1. 2H-WSe₂ (space group P6₃/mmc), phosphorus substituting for selenium, 2H polytype, at the measured lattice, charge -1, atom: Se with 3 W at 2.52 Å, 3.3 Å from the defect: PBEsol ΔSCF on r2SCAN geometries (remark: such values missed their lab check, which had only other elements) Se 3d XPS chemical shift relative to the defect-free host -0.42 eV